DFT results

formula  symmetry  case  experiment  method  remark  result
strontium monoaluminate  C2  (010) plane strained biaxially by +1.5%, remaining dimensions unchanged  -  PBEsol  without LO-TO splitting  top optical phonon 884 cm-1
Mg2Nb2Zr  I4/mmm  same cell size and shape as Mg2Hf2Zr  -  r2SCAN  -  density of states within about 0.2 eV of the Fermi level 1.325 states/eV per atom
ordered Sn0.25Ge0.75  R3m  -  -  PET-MAD-S 1.6 (machine-learned potential)  without LO-TO splitting  top optical phonon 273 cm-1
Al3B2NP4  R3m  -  -  PBEsol+D3(BJ)  doubtful: it includes the strain energy of another functional's geometry  energy of formation -0.37 eV/atom
AgCuAl2Te4  I-4  (100) in-plane biaxial strain of +2%  -  PET-OMAD-S (machine-learned potential)  -  energy relative to the unstrained cell 3.825 meV/atom; mean in-plane stress, positive in tension 1.056 GPa
InGa4P2As3  R3m  -  -  PBEsol  -  bulk modulus 71 GPa
Rb2Ra2O3  C2/m  -  -  PET-MAD-S 1.6 (machine-learned potential)  -  bulk modulus 30 GPa
rhombohedral tetraaluminium tricarbide  -  -1.2% uniaxial strain parallel to [11-20]  unstrained Al4C3 (R-3m): band gap = 2.0 eV (approximate value)  LAK  -  theoretical band gap 1.83 eV